An indium dopant on a tungsten site in ε-Fe2N-type tungsten hemicarbide (1 out of 18) was studied in HSE06, where its average DOS within approximately ±0.4 eV of the Fermi level equals 0.388 states/eV per atom.